Calculated properties

Formula & Space group & Method & Result \\
\hline
Co3Ni & R-3m & r2SCAN meta-GGA & net magnetization 1.69 T; spin polarisation at the Fermi level -68 % \\
Sc$_{2}$Co$_{3}$Ga & R-3m, No. 166 & r2SCAN meta-GGA & net magnetization 0.50 T; spin polarisation at the Fermi level -29 % \\
LaYSc$_{6}$ & P-6m2, No. 187 & r2SCAN meta-GGA & net magnetization 0.23 T; spin polarisation at the Fermi level -9 % \\
Na$_{2}$WF$_{6}$ & P4$_{2}$/mnm, No. 136 & r²SCAN+U & net magnetization 0.18 T \\